First-principles data

Q: What does r²SCAN shifted to the HSE06 gap give for ZnSnF6 (Fm-3m)?
A: The absorption threshold for vertical transitions at α = 10 μm⁻¹ is 7.66 eV, the direct contribution to the absorption coefficient at 589 nm is 0.00 per μm and the η$_{max}$ of an ideal 0.5 μm thick solar cell (direct transitions only) is 0.0 %.

Q: What does DFT (r2SCAN) give for rhombohedral La$_6$CoIrPt$_2$ intermetallic (R3)?
A: The N(E$_F$) with SOC is 0.70 per eV per atom and the atomisation energy per atom including spin-orbit effects is 5.07 eV atom⁻¹.

Q: What does r²SCAN+rVV10 give for orthorhombic CsReCl$_4$ (cesium rhenium chloride) (Ama2)?
A: The shortest Re–Cl distance is 2.31 Å and the shortest Cs–Cl distance is 3.33 Å.

Task: estimate the DFT (r2SCAN) result for tetragonal Cr$_2$Ir$_3$Zn intermetallic (P4/mmm).
Answer: DOS at the Fermi level 0.74 per eV per atom

Task: estimate the r²SCAN+rVV10 result for orthorhombic Cs$_2$CuNbSe$_4$ (cesium copper niobium selenide) (Fddd).
Answer: conduction-band effective mass along a 1.2 m_0, electron effective mass along the b axis 3.6 m_0 and m$_e$* along c 5.5 m_0

Task: estimate the r²SCAN+rVV10 result for tetragonal Al$_2$SeS$_2$ (I4$_1$md).
Answer: energy offset between the first and second valence bands 0.02 eV

Task: estimate the DFT (r2SCAN) result for monoclinic W$_4$B$_3$ (tungsten boride) (C2/m).
Answer: volume-specific absorption cross-section σ$_{abs}$/V of a small sphere in H₂O (400–700 nm) 17 μm²/μm³ and volume-specific absorption cross-section σ$_{abs}$/V of a small sphere in H₂O (700–1350 nm) 3.8 μm²/μm³

Q: What does DFT (r2SCAN) give for Ti4SnC2Se (P-6m2) (remark: metallic, and in good metals electrons carry most of the heat)?
A: The Wiedemann–Franz electronic thermal conductivity at 300 K is 26 W/mK, the Pugh ratio (K/G) is 1.43, the longitudinal wave velocity is 7.02 km/s, the transverse speed of sound is 4.22 km/s, the average sound velocity is 4.67 km/s, the Debye temperature T$_D$ is 575 K and the minimum lattice contribution to the thermal conductivity is 1.5 W/mK.